DFT results

| Crystal | Space group | Case | Theory | Result |
|---|---|---|---|---|
| Ru-Rh compound RuRh3 | P4/mmm | - | r2SCAN meta-GGA | phonon-limited basal-plane resistivity at room temperature 7.403 μΩ cm; phonon contribution to the c-axis resistivity at room temperature 8.311 μΩ cm; electron-phonon coupling strength λ 0.521; electron mean free path (EMFP) at room temperature 5.663 nm |
| rubidium gallium hydride (RbGaH4) | F-43m | (111)-plane biaxial strain: +0.5% | PBE0 | calculated band-gap energy 6.62 eV |